Task: estimate the PBEsol result for Fe3As (P63/mmc).
Answer: density of states within about 0.2 eV of the Fermi energy 0.982 states/eV per atom, spin polarization near E_F -19.24 %, Voigt–Reuss–Hill shear modulus 41.21 GPa, Young's modulus (Voigt–Reuss–Hill average) 113.2 GPa, C11 231.7 GPa and C12 125.8 GPa

Q: What does BLYP give for tetragonal SrPd2Si2 (I4/mmm, No. 139)?
A: The density of states within about 0.2 eV of the Fermi energy is 0.575 states/eV per atom.

Task: estimate the BEEF-vdW result for La2WMoC3 (Cm).
Answer: density of states within about 0.2 eV of the Fermi energy 0.419 states/eV per atom

Q: What does HSE06 give for a (010)-oriented orthorhombic Ti2CrCN2 surface (Immm, No. 71) (8.3 Å film)?
A: The density of states within about 0.2 eV of the Fermi energy is 0.171 states/eV per atom, the spin polarization near E_F is 6.10 % and the maximum local spin moment is 2.910 Bohr magnetons.

Task: estimate the PBEsol result for a (10-11)-oriented rhombohedral Hf2C surface (R-3m, No. 166) (11.1 Å film).
Answer: density of states within about 0.2 eV of the Fermi energy 0.649 states/eV per atom

Task: estimate the HSE06 result for a (100)-oriented tetragonal WRh8 surface (I4/mmm, No. 139) (8.1 Å film).
Answer: density of states within about 0.2 eV of the Fermi energy 0.846 states/eV per atom

Q: What does rMS-RPBEl give for a (001)-oriented orthorhombic MnRhP surface (Pnma, No. 62) (14.0 Å film)?
A: The density of states within about 0.2 eV of the Fermi energy is 0.359 states/eV per atom, the spin polarization near E_F is -7.91 % and the maximum local spin moment is 3.739 Bohr magnetons.

Task: estimate the HSE06 result for a (11-20)-oriented trigonal Y3Sb2Se surface (P-3m1, No. 164) (6.4 Å film).
Answer: density of states within about 0.2 eV of the Fermi energy 0.352 states/eV per atom

Task: estimate the HSEsol result for the (100) surface of Au3Cu7 (C2/m) (19.9 Å film).
Answer: density of states within about 0.2 eV of the Fermi energy 0.198 states/eV per atom

Q: What does HSE06 give for a (010)-oriented orthorhombic SrLa7 surface (Immm, No. 71) (11.4 Å film)?
A: The density of states within about 0.2 eV of the Fermi energy is 0.970 states/eV per atom.

Q: What does HSE12s give for a (10-10)-oriented hexagonal Y3NiAl3Ge2 surface (P-62m, No. 189) (11.9 Å film)?
A: The density of states within about 0.2 eV of the Fermi energy is 0.228 states/eV per atom.

Q: What does BEEF-vdW give for a 2D sheet of monoclinic V2Te3 (C2/m, No. 12) (1 layer)?
A: The density of states within about 0.2 eV of the Fermi energy is 0.572 states/eV per atom.

Task: estimate the LDA result for a (110)-oriented triclinic Au2GeBi2 surface (P-1, No. 2) (7.7 Å film).
Answer: density of states within about 0.2 eV of the Fermi energy 0.400 states/eV per atom

Task: estimate the r2SCAN result for the (11-20) surface of BaPd2Au (R-3m) (11.6 Å film).
Answer: density of states within about 0.2 eV of the Fermi energy 0.341 states/eV per atom

Task: estimate the LDA result for NpFe2Si2 (I4/mmm).
Answer: density of states within about 0.2 eV of the Fermi energy 2.277 states/eV per atom, spin polarization near E_F 71.39 % and maximum local spin moment 2.937 Bohr magnetons

Q: What does PBEsol give for a (100)-oriented film of Sc6CN2 (about 14 Å thick (on the ordered crystal's own axes), with Al for the outermost Sc)?
A: The density of states within about 0.2 eV of the Fermi energy is 0.515 states/eV per atom.